DFT results

Crystal & Space group & Functional & Surface energy [J/m2] \\
\hline
(103) HgZn3Te4 surface & #121 & r2SCAN+rVV10 & 0.52 \\